Computed values

When the (100) surface of Sc4AsS3 (I4/mmm) (10.4 Å film) is calculated with HSE06 hybrid DFT, the average DOS within approximately ±0.2 eV of the Fermi level is 0.457 states/eV per atom.

When the (110) MoCu5 surface (P4/mmm) (5.4 Å film) is calculated with HSE12s (remark: doubtful), the average DOS within approximately ±0.2 eV of the Fermi level is 0.489 states/eV per atom.

We ran GGA-PBEsol on Ca4Au5In (P4/mmm) and found that its average DOS within approximately ±0.2 eV of the Fermi level is 0.555 states/eV per atom.

When the (11-20) dihafnium sulfide surface (P63/mmc) (6.7 Å film) is calculated with BEEF-vdW, the average DOS within approximately ±0.2 eV of the Fermi level is 0.741 states/eV per atom.

When a (0001) thin film of Y3Co2 (about 12 Å thick, with Dy for the outermost Y) is calculated with GGA-PBEsol, the average DOS within approximately ±0.2 eV of the Fermi level is 2.112 states/eV per atom, the spin polarization around the Fermi energy is -69.25 % and the largest local spin magnetic moment μ_spin is 4.644 μ_B.

When the (11-20) surface of WB2 (R-3m) (6.0 Å film) is calculated with HSE06 hybrid DFT, the average DOS within approximately ±0.2 eV of the Fermi level is 0.258 states/eV per atom.

We ran HSE06 hybrid DFT on La2Pd2Cu (Immm) and found that its average DOS within approximately ±0.2 eV of the Fermi level is 0.594 states/eV per atom.

When the (100) PdNiP surface (P4/nmm) (10.7 Å film) is calculated with r2SCAN meta-GGA, the average DOS within approximately ±0.2 eV of the Fermi level is 0.365 states/eV per atom.

We ran WC on RuPdGa2 (P4/mmm) and found that its average DOS within approximately ±0.2 eV of the Fermi level is 0.257 states/eV per atom and its average Fermi velocity is 7.230 10⁵ m/s.

When the (100) Ta2MoGa2 surface (P4/mbm) (10.0 Å film) is calculated with r2SCAN meta-GGA, the average DOS within approximately ±0.2 eV of the Fermi level is 0.626 states/eV per atom.

We ran GGA-PBEsol on the (10-10) scandium monosulfide surface (P63/mmc) (9.2 Å film) and found that its average DOS within approximately ±0.2 eV of the Fermi level is 0.617 states/eV per atom.

We ran TM on the (10-10) HfZrSn surface (P-62m) (6.7 Å film) and found that its average DOS within approximately ±0.2 eV of the Fermi level is 1.435 states/eV per atom.

We ran GGA-PBEsol on the (110) TiFeIrGa surface (F-43m) (10.5 Å film) and found that its average DOS within approximately ±0.2 eV of the Fermi level is 0.633 states/eV per atom, its spin polarization around the Fermi energy is -38.02 % and its largest local spin magnetic moment μ_spin is 1.716 μ_B.

We ran GGA-PBEsol on the (001) Ti2Sn surface (Pnma) (12.8 Å film) and found that its average DOS within approximately ±0.2 eV of the Fermi level is 1.124 states/eV per atom.

We ran HSE06 hybrid DFT on V5Mo2 (C2/m) and found that its average DOS within approximately ±0.2 eV of the Fermi level is 0.845 states/eV per atom.

When the (11-20) surface of BaSrF2 (R-3m) (4.4 Å film) is calculated with GGA-PBEsol (remark: doubtful: the average over energy may be far from the value at the Fermi level itself, and can even change the other way), the average DOS within approximately ±0.2 eV of the Fermi level is 0.449 states/eV per atom.